DFT results

1. Ta2Ru4NiPt (P4/mmm, No. 123): SevenNet-0 (machine-learned potential) formation energy -0.29 eV/atom